compound	symmetry	system	theory	remark	WF [eV]	expt.
(0001)-oriented hexagonal Li2MgPb surface	P6_3/mmc	13.0 Å thick	r2SCAN+D3(BJ)	doubtful: the k-mesh, or the interpolation on it, may be too coarse	2.90	-
(111)-oriented L12 AuCu3 surface	-	4.3 Å thick	PBEsol	-	5.11	-
(010)-oriented monoclinic Ag2Cu3Al5 surface	C2/m	4.1 Å thick	revPBE+D3(BJ)	-	4.33	-
(110)-oriented cubic TaNb3 surface	Fm-3m	4.7 Å thick	PBE	-	4.46	-
K	-	(111) film, about 12 Å thick, with Cs for the outermost K	LDA	-	2.04	-
(001)-oriented rock-salt HfN surface	-	20.4 Å thick	PBEsol	-	2.36	HfN (Fm-3m): work function = 3.7 eV
(010)-oriented orthorhombic AuIn2Sn2 surface	Fmm2	9.7 Å thick	r2SCAN	-	4.17	-
BiSb3Se6	-	neutral Se vacancy defect (site 4 of 6) in a sheet, supercell of 20 atoms	r2SCAN	-	4.78	-